Computed values

At the r2SCAN meta-GGA level, Ca2MgV2O8·2H2O [P-1] shows a shortest O–H bond length of 0.99 Å, a shortest V–O bond length of 1.68 Å, a shortest Mg–O bond length of 2.03 Å and a shortest Ca–O bond length of 2.36 Å.
At the r2SCAN meta-GGA level, Pt5MnGe [P4/mmm] shows a Drude plasma energy ħΩ_p of 5.20 eV, a root mean square (RMS) electron velocity on the Fermi surface of 5.44 ×10⁵ m/s, a figure of merit ρ0λ of 11.5 ×10⁻¹⁶ Ω m², a minimum plasma energy ħω_p of 4.76 eV, a maximum Drude plasma frequency of 5.40 eV and a ρλ product along the best axis of 10.9 ×10⁻¹⁶ Ω m².